Relaxed structures from a DFT study of the reaction Se-Se + H2S → Se-SH + H-Se of one molecule with one Se-Se bond in amorphous GeSe2

They can include metastable forms, forms that only their symmetry keeps from distorting, and reference structures, such as a clean host or a free molecule. Many lattices were held, and may come from another functional. Learned potentials proposed many of the starting structures, and made any amorphous part.

A cell of the film after the reaction (34 Ge, 2 H, 1 S and 68 Se atoms), relaxed in r2SCAN+rVV10:
105
Lattice="14.85 -0.4396 0.6758 -0.4417 14.331 0.0771 0.707 0.0677 14.2996" pbc="T T T"
Se 12.472 0.343 0.632
Se 13.298 6.178 0.66
Se 0.222 9.855 0.771
Se 2.902 4.15 1.024
Se 6.638 3.205 1.065
Ge 12.912 8.435 1.263
Se 10.086 3.488 1.367
Ge 4.334 2.187 1.539
Se 8.444 9.693 2.037
Ge 12.12 4.634 2.062
Se 14.075 3.369 2.383
Se 3.195 13.162 2.462
Se 6.304 6.864 2.585
Ge 8.755 7.266 2.726
Ge 12.964 1.324 2.753
Se 3.09 8.519 2.824
Ge 5.329 11.799 2.842
Ge 0.777 9.032 2.914
Ge 6.298 4.569 2.99
Se 11.74 8.987 3.25
H 9.886 11.262 3.748
Se 6.428 13.906 3.695
Se 1.301 2.044 3.917
Se 4.099 4.225 3.895
Se 10.298 12.678 3.863
Se 14.588 -0.03 3.953
Se 10.958 1.646 4.009
Se 11.197 5.252 4.189
Se 14.683 6.54 4.331
Se 7.949 3.646 4.425
Ge 12.451 7.199 4.615
Se 0.4 10.69 4.571
Ge 8.255 13.16 4.992
Se 3.147 7.949 5.103
Se 4.013 11.813 5.283
Se 8.18 7.533 5.473
H 12.313 3.293 5.611
Ge 2.355 10.103 5.783
S 12.14 1.978 5.857
Se 7.922 10.994 5.892
Ge 4.559 3.633 6.136
Ge 7.843 5.235 6.149
Ge 1.121 2.362 6.322
Se 9.222 0.398 6.655
Se 5.281 1.518 6.71
Se 12.033 8.102 6.78
Ge 5.801 11.201 6.829
Se 1.707 0.182 7.043
Se 2.438 4.158 7.107
Ge 9.832 7.367 7.229
Se 5.827 5.266 7.364
Se 5.324 8.964 7.393
Se 9.697 5.023 7.614
Se 13.967 2.906 7.874
Se 1.921 10.841 7.986
Se 0.37 7.242 8.106
Se 5.471 12.992 8.322
Se 12.6 13.303 8.338
Ge 7.539 14.112 8.666
Ge 5.228 2.534 9.021
Ge 0.275 9.448 9.04
Se 9.144 8.691 9.098
Ge 13.223 1.129 9.251
Ge 1.516 0.317 9.394
Se 3.91 6.757 9.641
Ge 5.627 8.424 9.691
Se 12.849 9.84 9.666
Se 7.379 1.658 9.869
Se 11.064 1.807 9.864
Se 0.445 5.924 10.048
Se 7.64 7.174 10.068
Se 8.699 12.691 10.214
Se 3.741 0.395 10.265
Ge 13.138 12.106 10.296
Se 0.511 12.584 10.46
Se 5.375 10.556 10.62
Se 14.814 1.381 11.027
Ge 2.137 7.287 11.084
Ge 10.573 -0.107 11.215
Se 11.897 7.025 11.22
Se 1.081 9.378 11.268
Se 2.369 3.546 11.716
Se 9.054 4.206 11.934
Se 5.852 4.531 11.959
Se 11.891 12.889 12.154
Se 9.314 9.853 12.344
Ge 3.231 1.465 12.368
Ge 11.036 5.241 12.551
Se 12.818 3.629 12.678
Ge 11.089 8.422 12.969
Ge 5.352 10.616 12.994
Ge 3.841 4.83 13.101
Se 3.25 11.69 13.084
Se 9.761 0.776 13.285
Se 2.753 6.949 13.324
Se 5.37 1.047 13.42
Ge 7.553 5.334 13.567
Se 1.91 0.31 13.947
Se 12.688 9.909 13.906
Se 5.966 8.573 14.036
Se 6.986 12.039 14.013
Ge 11.668 2.039 14.051
Ge 7.996 9.859 14.334
Se 10.479 6.672 14.448
Ge 3.553 13.544 14.506

A cell of the film with the gas or its products, at a minimum along the reaction's path (34 Ge, 2 H, 1 S and 68 Se atoms), relaxed in r2SCAN+rVV10:
105
Lattice="14.2692 0.4928 0.2556 0.4714 14.204 0.0246 0.2429 0.0458 15.202" pbc="T T T"
Ge 5.102 4.428 0.298
Se 6.645 6.194 0.298
Se 12.187 1.954 0.357
Se 10.573 5.401 0.398
Se 2.929 5.316 0.463
Se 5.416 10.187 0.824
Ge 3.168 9.086 0.872
Se 1.651 11.283 0.938
Se 9.264 11.555 0.926
Ge 3.432 13.126 1.002
Se 1.495 0.8 1.54
Ge 10.523 13.46 1.642
Se 12.109 9.265 1.667
Ge 7.901 2.563 1.823
Se 5.504 3.009 2.285
Se 8.778 7.99 2.253
Ge 10.026 9.983 2.509
Se 0.455 6.449 2.617
Se 8.2 0.419 2.723
Se 12.553 13.217 2.915
Ge 4.904 10.69 3.025
Se 8.742 4.376 3.121
Se 4.272 12.968 3.255
Se 3.179 9.126 3.405
Se 5.261 6.844 3.525
Ge 13.01 8.373 3.665
Ge 6.467 4.751 3.878
Ge 7.197 8.197 3.994
Se 3.041 4.561 4.33
Se 6.742 10.446 4.528
Ge 0.883 5.377 4.707
Se 9.955 10.909 4.685
Ge 12.174 11.662 4.705
Se 11.152 1.372 4.763
Se 13.998 10.181 4.815
Se 11.318 7.375 5.006
Se 1.03 13.673 5.218
Se 13.477 4.287 5.508
Se 6.202 3.546 5.92
Se 8.127 7.189 5.97
Se 10.072 2.995 6.133
Ge 13.149 14.629 6.394
Ge 3.896 3.947 6.495
Se 0.594 6.871 6.529
Se 4.37 12.07 6.528
Ge 12.735 6.29 6.584
Se 4.438 8.201 6.58
Se 2.41 2.146 6.786
Se 12.182 12.502 6.919
Ge 2.111 12.556 7.04
Ge 6.644 8.247 7.47
Se 1.41 10.346 7.559
Se 5.551 0.915 7.715
Ge 3.783 10.12 7.783
Se 7.246 10.505 7.998
Ge 10.209 1.847 8.194
Se 9.493 13.996 8.348
Se 12.565 1.483 8.462
Se 4.021 5.289 8.454
Se 11.463 6.107 8.575
Ge 3.366 1.076 8.659
Ge 12.628 10.048 8.781
Se 0.418 3.901 9.035
Se 2.18 13.652 9.159
Ge 7.112 0.605 9.475
Se 9.226 3.546 9.543
Se 6.829 7.349 9.661
Se 10.339 9.886 9.724
Ge 2.566 4.227 10.03
Ge 6.472 9.681 10.108
Se 4.145 10.19 10.123
Ge 13.193 5.961 10.249
Se 13.251 11.925 10.32
Se 14.048 8.198 10.515
Se 6.296 13.165 10.582
Se 3.42 2.139 10.77
Se 7.747 2.364 10.949
Ge 11.225 11.327 11.303
S 11.783 1.179 11.698
H 12.8 2.062 11.75
Se 2.712 5.663 11.911
H 10.872 2.107 12.044
Se 12.238 4.764 12.03
Se 7.461 10.032 12.246
Se 9.918 13.136 12.171
Se 8.772 5.818 12.28
Ge 7.677 12.417 12.375
Se 1.582 9.57 12.478
Se 10.038 7.797 12.799
Ge 13.739 9.05 12.784
Se 0.956 13.53 13.051
Se 4.253 11.396 13.15
Se 11.783 10.212 13.401
Se 0.743 3.005 13.549
Se 5.029 2.954 13.722
Ge 2.867 4.037 13.678
Ge 11.776 6.416 13.668
Ge 1.999 11.519 13.768
Ge 4.634 13.743 13.799
Se 13.865 7.298 14.354
Se 7.05 13.422 14.385
Ge 8.723 5.064 14.521
Se 8.391 2.699 14.663
Ge 0.468 0.952 14.785
Se 11.639 14.383 14.813

A cell of the film with the gas or its products, at a minimum along the reaction's path (34 Ge, 2 H, 1 S and 68 Se atoms), relaxed in r2SCAN+rVV10:
105
Lattice="14.2692 0.4928 0.2556 0.4714 14.204 0.0246 0.2429 0.0458 15.202" pbc="T T T"
Ge 5.088 4.429 0.312
Se 6.628 6.195 0.307
Se 12.192 1.959 0.398
Se 10.552 5.405 0.407
Se 2.91 5.306 0.476
Se 5.428 10.183 0.828
Ge 3.177 9.087 0.881
Se 1.663 11.282 0.948
Se 9.27 11.553 0.927
Ge 3.44 13.131 1
Se 1.507 0.807 1.537
Ge 10.525 13.463 1.64
Se 12.113 9.266 1.684
Ge 7.893 2.564 1.822
Se 5.497 3.009 2.299
Se 8.778 7.992 2.27
Ge 10.026 9.985 2.518
Se 0.458 6.462 2.633
Se 8.198 0.419 2.721
Se 12.553 13.226 2.921
Ge 4.914 10.696 3.026
Se 8.733 4.38 3.118
Se 4.294 12.979 3.247
Se 3.185 9.138 3.413
Se 5.261 6.848 3.542
Ge 13.01 8.379 3.685
Ge 6.462 4.753 3.886
Ge 7.198 8.201 4.012
Se 3.041 4.559 4.336
Se 6.744 10.452 4.538
Ge 0.886 5.381 4.718
Se 9.954 10.919 4.691
Ge 12.172 11.671 4.712
Se 11.136 1.381 4.767
Se 13.997 10.189 4.835
Se 11.321 7.379 5.028
Se 1.012 13.691 5.23
Se 13.484 4.287 5.517
Se 6.203 3.547 5.93
Se 8.126 7.197 5.991
Se 10.05 3.013 6.122
Ge 13.128 14.645 6.404
Ge 3.897 3.948 6.503
Se 0.598 6.867 6.547
Se 4.356 12.081 6.517
Ge 12.739 6.285 6.6
Se 4.436 8.211 6.591
Se 2.409 2.15 6.796
Se 12.167 12.514 6.928
Ge 2.101 12.568 7.044
Ge 6.641 8.259 7.485
Se 1.407 10.357 7.569
Se 5.546 0.911 7.721
Ge 3.781 10.135 7.786
Se 7.249 10.517 8.004
Ge 10.181 1.887 8.194
Se 9.492 14.024 8.358
Se 12.541 1.525 8.46
Se 3.999 5.305 8.455
Se 11.463 6.099 8.586
Ge 3.367 1.08 8.67
Ge 12.627 10.073 8.781
Se 0.414 3.883 9.06
Se 2.18 13.657 9.168
Ge 7.108 0.625 9.484
Se 9.165 3.58 9.521
Se 6.817 7.368 9.679
Se 10.345 9.897 9.732
Ge 2.566 4.228 10.041
Ge 6.471 9.703 10.116
Se 4.145 10.22 10.127
Ge 13.182 5.938 10.273
Se 13.266 11.921 10.356
Se 14.043 8.176 10.527
Se 6.312 13.172 10.59
Se 3.44 2.147 10.777
Se 7.747 2.374 10.959
Ge 11.232 11.312 11.332
H 12.595 14.411 11.277
H 13.067 1.869 11.582
S 11.802 1.428 11.723
Se 2.715 5.661 11.923
Se 12.189 4.745 12.039
Se 7.477 10.051 12.249
Se 9.946 13.144 12.176
Se 8.751 5.831 12.289
Ge 7.695 12.435 12.383
Se 1.588 9.557 12.49
Se 10.025 7.799 12.815
Ge 13.747 9.027 12.795
Se 0.942 13.517 13.065
Se 4.258 11.391 13.155
Se 11.796 10.2 13.422
Se 0.734 3 13.546
Se 5.021 2.949 13.741
Ge 2.858 4.03 13.687
Ge 11.76 6.406 13.673
Ge 2.004 11.512 13.777
Ge 4.64 13.74 13.794
Se 13.854 7.274 14.362
Se 7.057 13.432 14.391
Ge 8.704 5.065 14.526
Se 8.381 2.7 14.665
Ge 0.464 0.952 14.792
Se 11.629 14.418 14.818

A cell of the film with the gas or its products, at a minimum along the reaction's path (34 Ge, 2 H, 1 S and 68 Se atoms), relaxed in r2SCAN+rVV10:
105
Lattice="14.2692 0.4928 0.2556 0.4714 14.204 0.0246 0.2429 0.0458 15.202" pbc="T T T"
Ge 5.196 4.438 0.265
Se 6.748 6.198 0.304
Se 12.246 1.972 0.441
Se 3.021 5.322 0.435
Se 10.681 5.46 0.474
Se 5.438 10.149 0.745
Ge 3.167 9.094 0.793
Se 1.7 11.334 0.874
Se 9.305 11.563 0.907
Ge 3.494 13.164 0.955
Se 1.58 0.834 1.543
Se 12.102 9.249 1.674
Ge 10.539 13.471 1.672
Ge 7.941 2.569 1.857
Se 8.777 7.966 2.246
Se 5.539 3.014 2.253
Ge 10.015 9.964 2.491
Se 0.419 6.411 2.636
Se 8.16 0.389 2.68
Ge 4.926 10.66 2.945
Se 12.49 13.372 3.067
Se 4.355 12.956 3.19
Se 8.767 4.303 3.273
Se 3.19 9.11 3.324
Se 5.272 6.798 3.518
Ge 13.008 8.373 3.683
Ge 6.466 4.712 3.917
Ge 7.199 8.161 3.988
Se 3 4.533 4.314
Se 6.736 10.414 4.488
Ge 0.848 5.356 4.735
Se 14.039 10.228 4.714
Se 9.935 10.885 4.662
Ge 12.151 11.639 4.696
Se 11.333 7.449 5.103
Se 10.896 1.463 5.208
Se 0.914 13.583 5.192
Se 13.421 4.297 5.586
Se 6.13 3.411 5.889
Se 8.12 7.16 5.974
Se 4.251 11.948 6.331
Ge 3.834 3.88 6.463
Ge 13.076 14.501 6.488
Se 0.616 6.868 6.551
Se 4.457 8.152 6.588
Ge 12.74 6.322 6.668
Se 2.323 2.104 6.768
Se 10.294 3.111 6.804
Se 12.107 12.368 6.943
Ge 2.044 12.463 6.983
Se 5.465 0.609 7.499
Ge 6.661 8.268 7.469
Se 1.381 10.257 7.574
Ge 3.764 10.084 7.748
Se 7.277 10.54 7.92
Se 9.467 13.954 8.291
Se 3.942 5.271 8.387
Ge 3.361 0.979 8.56
Se 12.789 1.12 8.634
Ge 10.464 1.621 8.681
Se 11.481 6.192 8.673
Ge 12.639 9.973 8.789
Se 0.368 3.866 9.089
Se 2.208 13.542 9.106
Ge 7.063 0.695 9.248
Se 6.851 7.433 9.681
Se 10.358 9.842 9.762
Se 7.272 3.002 9.899
Ge 2.563 4.155 9.99
Ge 6.512 9.786 10.057
Se 4.19 10.302 10.071
Ge 13.24 6.013 10.314
Se 13.279 11.88 10.283
Se 14.136 8.231 10.532
Se 6.338 13.378 10.633
Se 3.46 2.061 10.67
Se 10.257 2.427 10.918
H 7.049 2.687 11.322
Ge 11.261 11.322 11.292
H 12.975 2.273 11.534
S 12.015 1.348 11.761
Se 2.777 5.611 11.858
Se 10.029 13.195 12.132
Se 12.413 4.876 12.181
Se 7.519 10.168 12.18
Se 8.94 5.819 12.303
Se 1.631 9.693 12.371
Ge 7.768 12.551 12.352
Ge 13.819 9.124 12.786
Se 10.121 7.846 12.855
Se 1.008 13.626 13.027
Se 4.309 11.489 13.081
Se 11.849 10.261 13.412
Se 0.813 3.034 13.56
Se 5.109 2.941 13.704
Ge 2.948 4.034 13.66
Ge 2.055 11.599 13.707
Ge 11.892 6.536 13.778
Ge 4.724 13.815 13.775
Se 13.993 7.439 14.425
Se 7.125 13.459 14.405
Ge 8.857 5.092 14.55
Se 8.529 2.733 14.712
Ge 0.521 0.996 14.808
Se 11.689 14.42 14.867

A cell of the film after the reaction (34 Ge, 2 H, 1 S and 68 Se atoms), relaxed in r2SCAN+rVV10:
105
Lattice="14.2692 0.4928 0.2556 0.4714 14.204 0.0246 0.2429 0.0458 15.202" pbc="T T T"
Se 12.268 1.987 0.34
Ge 5.259 4.45 0.32
Se 6.841 6.181 0.293
Se 3.109 5.403 0.475
Se 10.78 5.41 0.463
Ge 3.219 9.095 0.792
Se 5.474 10.191 0.751
Se 1.732 11.309 0.894
Se 9.362 11.56 0.88
Ge 3.53 13.137 1.011
Se 1.553 0.765 1.604
Ge 10.591 13.465 1.646
Se 12.199 9.299 1.653
Ge 7.999 2.566 1.867
Se 8.873 7.973 2.195
Se 5.599 3.007 2.296
Ge 10.094 9.978 2.469
Se 0.536 6.455 2.606
Se 8.256 0.392 2.708
Ge 4.973 10.636 2.969
Se 12.593 13.283 2.974
Se 8.836 4.326 3.234
Se 3.244 9.075 3.325
Se 4.364 12.914 3.264
Se 5.36 6.772 3.493
Ge 13.113 8.412 3.65
Ge 6.549 4.702 3.939
Ge 7.29 8.131 3.939
Se 3.104 4.53 4.35
Se 6.803 10.366 4.49
Se 9.985 10.906 4.638
Ge 0.956 5.388 4.705
Ge 12.203 11.654 4.698
Se 14.098 10.255 4.754
Se 11.238 1.409 4.944
Se 11.417 7.459 5.011
Se 1.052 13.488 5.234
Se 13.513 4.348 5.55
Se 6.215 3.423 5.931
Se 8.229 7.083 5.897
Se 10.392 3.155 6.338
Ge 3.905 3.835 6.509
Se 0.712 6.932 6.488
Se 4.439 11.908 6.505
Ge 13.22 14.488 6.495
Ge 12.834 6.391 6.6
Se 4.55 8.047 6.574
Se 2.362 2.075 6.776
Se 12.096 12.431 6.94
Ge 2.185 12.38 7.033
Ge 6.767 8.129 7.433
Se 1.51 10.17 7.577
Se 5.485 0.777 7.652
Ge 3.883 9.962 7.777
Se 7.37 10.388 7.943
Ge 10.511 1.947 8.368
Se 4.119 5.107 8.508
Se 9.572 14.209 8.477
Ge 3.324 0.974 8.636
Se 12.797 1.316 8.566
Se 11.55 6.37 8.587
Ge 12.75 10.082 8.777
Se 0.432 3.992 8.976
Se 2.219 13.477 9.141
Ge 7.077 0.734 9.433
Se 7.013 7.237 9.622
Se 10.467 9.849 9.749
Ge 2.555 4.166 10.048
Se 10.21 3.524 10.093
Ge 6.626 9.571 10.068
Se 4.291 10.026 10.104
Ge 13.29 6.08 10.258
Se 13.336 11.975 10.317
Se 6.458 13.077 10.445
Se 14.222 8.269 10.532
Se 7.022 2.754 10.63
Se 3.165 1.981 10.791
H 5.59 2.424 10.899
Ge 11.343 11.306 11.31
S 10.526 2.161 11.789
H 9.258 1.702 11.86
Se 2.811 5.611 11.913
Se 12.607 4.856 12.134
Se 7.564 9.985 12.214
Se 10.022 13.067 12.226
Se 9.035 5.805 12.315
Ge 7.76 12.384 12.305
Se 1.709 9.673 12.416
Ge 13.905 9.096 12.802
Se 10.248 7.814 12.86
Se 4.317 11.543 13.067
Se 0.978 13.599 13.051
Se 11.946 10.247 13.421
Se 0.874 3.034 13.643
Ge 2.996 4.054 13.745
Ge 2.078 11.604 13.73
Se 5.127 2.932 13.796
Ge 12.002 6.469 13.76
Ge 4.727 13.831 13.818
Se 7.147 13.447 14.299
Se 14.072 7.415 14.445
Ge 8.946 5.051 14.554
Se 8.577 2.699 14.728
Ge 0.56 0.965 14.832
Se 11.76 14.375 14.831

A cell of the film after the gas was taken out (34 Ge and 68 Se atoms), relaxed in r2SCAN+rVV10:
102
Lattice="14.2692 0.4928 0.2556 0.4714 14.204 0.0246 0.2429 0.0458 15.202" pbc="T T T"
Se 12.186 1.998 0.243
Ge 5.102 4.424 0.316
Se 6.645 6.189 0.299
Se 10.558 5.407 0.4
Se 2.925 5.302 0.484
Ge 3.174 9.102 0.839
Se 5.418 10.213 0.808
Se 1.652 11.3 0.898
Se 9.292 11.579 0.911
Ge 3.437 13.133 0.976
Se 1.478 0.8 1.494
Se 12.127 9.258 1.677
Ge 10.543 13.475 1.659
Ge 7.912 2.577 1.833
Se 8.773 8.013 2.23
Se 5.515 3.014 2.306
Ge 10.04 9.993 2.49
Se 0.459 6.465 2.643
Se 8.238 0.442 2.751
Se 12.571 13.239 2.932
Ge 4.893 10.702 3.01
Se 8.748 4.391 3.132
Se 4.239 12.974 3.246
Se 3.175 9.127 3.376
Se 5.265 6.855 3.513
Ge 13.02 8.393 3.692
Ge 6.475 4.769 3.89
Ge 7.197 8.217 3.977
Se 3.047 4.582 4.346
Se 6.735 10.463 4.514
Ge 0.886 5.388 4.731
Se 9.957 10.922 4.664
Ge 12.176 11.678 4.715
Se 14.018 10.217 4.813
Se 11.199 1.403 4.867
Se 11.327 7.42 5.054
Se 0.975 13.692 5.326
Se 13.47 4.3 5.514
Se 6.205 3.55 5.925
Se 8.132 7.196 5.946
Se 10.121 3.059 6.184
Ge 3.897 3.946 6.505
Se 4.352 12.056 6.523
Ge 13.109 14.595 6.546
Ge 12.736 6.293 6.612
Se 0.592 6.879 6.555
Se 4.453 8.19 6.562
Se 2.383 2.163 6.779
Se 12.117 12.465 6.958
Ge 2.107 12.535 7.09
Ge 6.657 8.248 7.459
Se 1.419 10.318 7.589
Se 5.491 0.903 7.676
Ge 3.793 10.097 7.778
Se 7.257 10.509 7.974
Ge 10.149 1.876 8.227
Se 9.417 14.037 8.254
Se 4.021 5.299 8.455
Se 12.48 1.466 8.614
Se 11.455 6.075 8.596
Ge 3.331 1.081 8.656
Ge 12.647 9.999 8.786
Se 0.435 3.894 9.033
Se 2.18 13.639 9.198
Ge 7.055 0.613 9.427
Se 9.194 3.534 9.627
Se 6.858 7.358 9.65
Se 10.354 9.87 9.711
Ge 2.576 4.233 10.037
Ge 6.503 9.694 10.094
Se 4.168 10.17 10.115
Ge 13.176 5.894 10.281
Se 13.296 11.864 10.334
Se 14.023 8.144 10.537
Se 6.294 13.155 10.559
Se 3.44 2.145 10.762
Se 7.67 2.321 10.956
Ge 11.245 11.307 11.293
Se 2.743 5.67 11.916
Se 12.216 4.649 12.035
Se 9.983 13.191 12.047
Se 7.518 10.073 12.219
Se 8.756 5.791 12.275
Ge 7.738 12.464 12.325
Se 1.578 9.541 12.485
Se 10.049 7.752 12.769
Ge 13.729 9.02 12.791
Se 0.924 13.533 12.993
Se 4.248 11.406 13.121
Se 11.772 10.188 13.399
Se 0.767 3.013 13.495
Ge 11.773 6.347 13.638
Se 5.037 2.949 13.741
Ge 2.882 4.041 13.684
Ge 1.985 11.529 13.724
Ge 4.658 13.745 13.773
Se 13.849 7.251 14.342
Se 7.083 13.438 14.341
Ge 8.715 5.052 14.521
Ge 0.473 0.964 14.725
Se 8.394 2.689 14.676
Se 11.649 14.378 14.816
